Computed values

Au4Cu2Li3 (C2/m) | HSE06 | formation energy: -0.33 eV/atom
Cs2CuMnCl6 (I4/mmm) | r2SCAN+rVV10 (remark: doubtful: it includes the strain energy of another functional's geometry) | formation energy: -1.76 eV/atom
CoPt3Ni4 (P4/mmm) | r2SCAN | formation energy: -0.08 eV/atom
Nb3Mo2Ru (Cmmm) | PET-OMat-S (machine-learned potential) | formation energy: -0.18 eV/atom
TiTe2 (P63mc), sheet, 1 layer | r2SCAN+D3(BJ)-ATM+SOC | formation energy: -0.74 eV/atom
Mg2ZnCdS3Se (P4/mmm) | PBEsol | formation energy: -0.91 eV/atom
TiNb2Si3Ge3 (C2) | PBEsol | formation energy: -0.56 eV/atom
Pb3Sn2S2Se3 (R3m) | r2SCAN | formation energy: -0.57 eV/atom
NbSnPb (Cc) | r2SCAN | formation energy: -0.01 eV/atom
W4Mn (I4/m) | HSE06 (remark: doubtful: it includes the strain energy of another functional's geometry) | formation energy: 0.28 eV/atom
Pb2CdSnSe4 (R3m) | PET-OMAD-S (machine-learned potential) | formation energy: -0.49 eV/atom
MnAl6Si2 (P-62m) | SevenNet-0 (machine-learned potential) | formation energy: -0.09 eV/atom
Sc3CrS6 (R-3) | HSE06 | formation energy: -1.85 eV/atom
ordered W1.5Mo1.5Al (Pmm2) | HSE06 | formation energy: -0.15 eV/atom
Al8P5As3 (Pm) | r2SCAN | formation energy: -0.70 eV/atom
ordered NpAs0.75P0.25 (Im-3m) | MACE-MPA-0 (machine-learned potential) | formation energy: -0.58 eV/atom
CaZnIn (P-62m) | HSE06 (remark: doubtful: it includes the strain energy of another functional's geometry) | formation energy: -0.29 eV/atom
Fe4CoNi11 (P4/mmm) | r2SCAN (remark: doubtful: it includes the strain energy of another functional's geometry) | formation energy: -0.12 eV/atom
HfCoNiIn (F-43m) | AM05 (remark: doubtful: it includes the strain energy of another functional's geometry) | formation energy: -0.34 eV/atom
NaAcPb2S4 (I4/mmm) | r2SCAN | formation energy: -1.42 eV/atom
Ta4WMo (P4/mmm) | r2SCAN | formation energy: -0.11 eV/atom
GdPdCd (P-62m) | HSE06 | formation energy: -0.76 eV/atom
Fr2MgF4 (I4/mmm) | PET-MAD-S 1.6 (machine-learned potential) | formation energy: -3.28 eV/atom
CdGa2GeN4 (I-42m) | MACE-MPA-0+D3(BJ) (machine-learned potential) | formation energy: -0.33 eV/atom